Q: What does MACE-MPA-0 (machine-learned potential) give for CdIn<sub>2</sub>GeO<sub>6</sub> (P-6m2, hexagonal)?
A: The Voigt–Reuss–Hill shear modulus is 27.47 GPa, the E<sub>Hill</sub> is 74.05 GPa, the elastic stiffness c11 is 188.0 GPa, the elastic stiffness c12 is 152.1 GPa, the elastic stiffness c13 is 44.70 GPa and the elastic stiffness c33 is 62.09 GPa.

Q: What does MACE-MPA-0 (machine-learned potential) give for PbCaTi<sub>2</sub>O<sub>6</sub> (Pmm2, orthorhombic) (remark: doubtful: it relaxed to a cell whose proportions differ from the given one's by over 8%)?
A: The Voigt–Reuss–Hill shear modulus is 41.97 GPa, the E<sub>Hill</sub> is 106.8 GPa, the VRH Poisson's ratio is 0.272, the longitudinal sound velocity v<sub>l</sub> (polycrystalline) is 5.035 km/s, the shear sound speed (polycrystalline) is 2.818 km/s and the Θ<sub>D</sub> (elastic) is 389.4 K.